[r2SCAN+U shifted to the HSE06 gap] SrCaMnNbO6 (#119): refractive index at 589 nm (across c) = 2.24, refractive index at 589 nm (along c) = 2.09